Simulation summary

dielectric-dependent range-separated hybrid r2SCAN gives O_S defect in a free-standing 1T-HfS₂ monolayer (remark: the defect holds the carrier little better than the perfect sheet does; such values missed their lab check) a transition level ε(2+/0) measured from the VBM of -0.04 eV, a transition level ε(2+/0) measured down from the CBM of 3.10 eV and a position of the +2/0 defect transition level relative to E_vac of -7.54 eV. DD-RSH-CAM predicts that As on O's site in HfZrO4 (P21) (an ordered alloy, on the 2a site with 2 Zr + 1 Hf + 1 O neighbours at a mean 2.21 Å) (remark: an unsure finite-size correction; this method missed its lab check) has a transition level ε(7+/5+) measured from the VBM of 2.81 eV and a transition level ε(7+/5+) measured down from the CBM of 3.93 eV. rev-vdW-DF2 gives B substitutional at the Te site of freestanding single-layer 2H-MoTe₂ (remark: such values missed their lab check) a transition level ε(1+/0) measured from the VBM of -0.10 eV, a transition level ε(1+/0) measured down from the CBM of 1.21 eV, a position of the +1/0 defect transition level relative to E_vac of -5.18 eV, a transition level ε(0/1−) measured from the VBM of 0.46 eV, a transition level ε(0/1−) measured down from the CBM of 0.65 eV and a position of the 0/-1 defect transition level relative to E_vac of -4.62 eV. HSE06 predicts that the hydrogen interstitial paired with the hydrogen interstitial in HfO₂ (Pca2₁) (in its lowest form at each charge) (remark: not checked against measurements) has a transition level ε(0/2−) measured from the VBM of 4.09 eV, a pressure dependence of the (0/-2) level above E_V, d(E_T − E_V)/dP of 4 meV/GPa and a shift per unit pressure of the (0/-2) trap depth measured from the conduction band edge, E_C − E_T of 5 meV/GPa. DD-RSH-CAM predicts that La on Sn's site in rutile SnO2 (P42/mnm) (remark: less sure for a partly filled d or f shell; a lower state may be missing; the carriers may be the host's own; a charge may not be stable; the host's gap may be too wide; this method missed its lab check) has a transition level ε(1+/0) measured from the VBM of 0.99 eV and a transition level ε(1+/0) measured down from the CBM of 3.15 eV. r2SCAN predicts that an oxygen-on-carbon substitution in 3C-SiC (F4̄3m) (in its lowest form at each charge) (remark: not checked against measurements) has a transition level ε(2+/1+) measured from the VBM of 1.53 eV, a pressure dependence of the (+2/+1) level above E_V, d(E_T − E_V)/dP of 3 meV/GPa and a shift per unit pressure of the (+2/+1) trap depth measured from the conduction band edge, E_C − E_T of -5 meV/GPa. G₀W₀@r2SCAN + r2SCAN relaxation energies predicts that the molybdenum interstitial in BN (F4̄3m) (remark: a lower state may be missing; not converged with the cell's size; less sure for a partly filled d or f shell; a charge may not be stable; the host's gap may be too narrow; not checked against measurements) has a transition level ε(0/2−) measured from the VBM of 6.01 eV. HSE06 gives an arsenic-on-oxygen substitution in alpha-quartz SiO₂ (remark: the carriers may be the host's own; a charge may not be stable; the host's gap may be too narrow; not checked against measurements) a transition level ε(4+/3+) measured from the VBM of 0.52 eV and a transition level ε(4+/3+) measured down from the CBM of 7.31 eV.